Calculated properties

Task: estimate the PBEsol result for triclinic SnSi$_{2}$S$_{5}$O (P1) (remark: doubtful).
Answer: direction-averaged hole mass m$_{h}$ (harmonic mean) 1.101 mₑ

Task: estimate the r2SCAN+D3(BJ) result for a two-dimensional crystal of kawazulite (Bi$_{2}$Te$_{2}$Se) (2-layer).
Answer: direction-averaged hole mass m$_{h}$ (harmonic mean) 0.574 mₑ

Task: estimate the PBE+D3 result for In2Ga2SSe3 (Cm).
Answer: direction-averaged hole mass m$_{h}$ (harmonic mean) 0.160 mₑ

Q: What does PBEsol give for monoclinic NbBiScLiO$_{6}$ (Pm) (remark: doubtful)?
A: The direction-averaged hole mass m$_{h}$ (harmonic mean) is 1.633 mₑ.